Formula, Symmetry, Functional, Mean interband ε2 from 800 to 2500 nm
YCoRuP₂, "I4̄m2, no. 119", r²SCAN, 29
CaY₂ScBi₄, "P2/m, no. 10", r²SCAN+rVV10, 15